r²SCAN+rVV10 run on a-Ta2O5 with 4.7 OH/nm², reaction O-H* + O-AlEt2* → (O)2AlEt* + C2H6 (later ligand exchange; following O-H* + AlEt3 → O-AlEt2* + C2H6; the grafted Al is bonded to one O and one OH of the surface), cell cross-section 1.27 nm² parallel to the surface (remark: one patch of a glass that a learned potential made) finished: H-C distance at the transition state (a bond that the reaction forms) = 1.52 Å, O-H distance at the transition state (a bond that the reaction breaks) = 1.19 Å, Al-C distance at the transition state (a bond that the reaction breaks) = 2.13 Å, lower bound on the transition state's imaginary frequency = 1223 cm-1
BEEF-vdW on rescaled rev-vdW-DF2 geometries run on Ti substituting for one Si atom at a depth of 5.3 Å in Si-terminated ZrSi2(021), c < a < b setting, Ti moves off the lattice site on relaxation (remark: the same calculation in rev-vdW-DF2 missed its lab check on pure metals) finished: substitution energy (Ti taken from solid Ti, Si returned to solid Si) = 1.85 eV
DD-PBE0 on HSE06 geometries run on corundum (Al2O3), point defect Au(Al), charge 0, spin 1, about C3 symmetry, nucleus: Al with 6 O at 1.82 to 1.99 Å, 3.25 Å from the atom with the most spin, mean of 3 alike (remark: the isotropic part lacks core polarization) finished: isotropic ²⁷Al hyperfine coupling a = -2.51 MHz, axial ²⁷Al hyperfine coupling b (A∥ = a + 2b) = 0.38 MHz
HSE06 hybrid DFT run on AlN, Ca(Al)-V(N), charge +1, spin 1/2, about Cs symmetry, nucleus: Ca with 4 N at 2.19 to 2.87 Å, part of the defect, 3.11 Å from the atom with the most spin (remark: the isotropic part lacks core polarization) finished: isotropic ⁴³Ca hyperfine coupling a = -53.5 MHz, axial ⁴³Ca hyperfine coupling b (A∥ = a + 2b) = -6.85 MHz
HSE06 hybrid DFT run on SiO2 on Si(001) under 1.5% biaxial compression, Si atom (bonded to 3 Si at 2.33 to 2.38 Å; 0.0 Å from the defect's centre; 0.9 Å into the Si from the interface) at a Si dangling bond (backed by three Si) (charge 0; spin moment 1 μB; 0.9 Å into the Si from the interface) in a stack (remark: one small model of the interface) finished: intrinsic-atomic-orbital (IAO) charge of Si (ground state) = -0.01 e
HSE06 hybrid DFT run on bixbyite In2O3 (Ia-3), Ga on In's site next to N on O's site, charge 0, spin 1/2, on the In site with 6 O at a mean 2.19 Å, about C1 symmetry, nucleus: In with 5 O at 2.17 to 2.21 Å and 1 N at 2.25 Å, 2.25 Å from the atom with the most spin (remark: the isotropic part lacks core polarization) finished: principal ¹¹⁵In hyperfine value (smallest in size) = -143 MHz, principal ¹¹⁵In hyperfine value (middle in size) = -148 MHz, principal ¹¹⁵In hyperfine value (largest in size) = -153 MHz
G0W0@r²SCAN + r²SCAN relaxation energies run on HfO4Si (#141), point defect Ti(i) (remark: a lower state may be missing; less sure for a partly filled d or f shell; an unsure finite-size correction; the host's gap may be too narrow; not converged with the cell's size; not checked against measurements) finished: transition level above valence band (+4/+3) = 2.47 eV
rev-vdW-DF2 run on Al(CH3)2_ads + CuI_ads → Al(CH3)2I_ads + Cu_ads on mixed Al/Cu-terminated θ-CuAl2(101) (remark: this method puts whole depositions too far uphill; an adsorbate has partly split) finished: reaction energy (each species adsorbed separately) = 0.05 eV
PBEsol on HSE06 geometries run on HfO4Zr (#7), Sr(Hf)-V(O), polar orthorhombic phase, Hf and Zr in alternate (001) planes, charge -1, spin 1/2, on the O site with 2 Hf and 1 Zr at a mean 2.11 Å, about C1 symmetry, nucleus: O with 2 Hf at 2.09 to 2.33 Å and 2 Zr at 2.16 to 2.24 Å, 2.24 Å from the atom with the most spin (remark: the sign means little, as η is near 1) finished: quadrupole coupling eQVzz/h of ¹⁷O = -0.98 MHz
rev-vdW-DF2 run on reaction Mo(CH2CHCH2)Cp(CO)2* → Mo(cyclo[CCHCHCHCH])(CH2CHCH2)(CO)2* + H* on Mo(110) precovered with 4.6 NH per nm², 1.75 nm² of surface per periodic cell (remark: the barrier may be too high, as the path starts above the reactants' lowest state) finished: C-H distance in the transition state (breaking bond) = 1.46 Å, magnitude of the transition state's imaginary frequency (rigid slab) = 1008 cm-1, net Bader charge on the adsorbate in the transition state = -3.13 e, zero-point correction to the forward barrier = -0.18 eV
binary-encounter-Bethe (BEB) theory on G0W0 levels//ωB97X-D3(BJ) run on gaseous ZnCl2(PH3), name: dichloro(phosphine)zinc (remark: not checked against measurements) finished: total electron-impact ionization cross section at 100 eV = 14.1 Å², total electron-impact ionization cross section at 200 eV = 11.2 Å², total electron-impact ionization cross section at 500 eV = 6.80 Å², total electron-impact ionization cross section at 1000 eV = 4.22 Å²
ωB97M-V//ωB97X-D3(BJ) run on gas-phase protolysis Cu(P(CH3)3)Cp + N2H4 → Cu(P(CH3)3)(NH2NH) + CpH finished: Eckart tunneling factor at the highest transition state (100 °C) = 1, Eckart tunneling factor at the highest transition state (200 °C) = 1, Eckart tunneling factor at the highest transition state (300 °C) = 1, Eckart tunneling factor at the highest transition state (400 °C) = 1
r²SCAN+rVV10 run on 5-atom Bi cluster on Ru(0001) covered by a full monolayer of H in fcc hollow sites, unreacted adsorbed state (remark: this method missed its lab check; a larger cell may hold a lower, longer shape) finished: energy of the heaped or upright form less the flat-lying form = 0.88 eV
optB88-vdW//rev-vdW-DF2 run on elementary step HCl* → Cl* + H* on the (110) surface of RhAl terminated by both Al and Rh, pre-covered with 7.9 P per nm², 1.01 nm² of surface per periodic cell (remark: the same calculation in rev-vdW-DF2 missed its lab check on clean surfaces' barriers; the layer has a lower arrangement that the search missed; the surface itself rearranges; the search may have missed a lower arrangement of the layer; the clean surface's value is doubtful) finished: energy of the transition state less that on the clean surface, both relative to the gas = -0.24 eV
ωB97X-D3(BJ) run on pre-reactive complex for the silylation reaction CoCl2 + SiH2Cl2 → Co(SiHCl2)Cl + HCl in the gas phase, on the quartet potential energy surface finished: entropy at 298 K and 1 bar relative to the separated reactants = -133.3 J/(mol K), Co-Cl distance (additional bond between the two reactants) = 2.45 Å, Co-Cl Mayer bond order (additional bond between the two reactants) = 0.38, total Hirshfeld charge on the first reactant's atoms = -0.16 e, net spin population on the first reactant's atoms = 2.94
r²SCAN on r²SCAN+rVV10 geometries run on zinc-blende ZnS(110), with one H2S for each top Zn, a third of them split into SH and H, F atom (in F5W; bonded to W; F-W 1.86 Å; one of 4 alike) of the adsorbed product of the step S-H* + WF6 → S-WF5* + HF, coverage 0.82 per nm² (remark: the surface is metastable, as it has a lower form; the product may have lower forms; less sure, as electrons probably drifted into a level that the hole pulls down) finished: Bader charge of F (with the core hole, counting its charge) = 0.04 e, adsorbate's gain of Bader electrons with the core hole (which overstates the charge transfer) = 0.38